Simulation summary

Co<sub>9</sub>Mg<sub>5</sub>P<sub>7</sub> (#174), under uniaxial strain of -1% in the [0001] direction by DFT-PBEsol -> mean transverse strain 0.323 %
Ga<sub>2</sub>NP (#115), -3.6% strain along the [100] axis, no transverse cell relaxation by optB88-vdW -> computed band gap 0.00 eV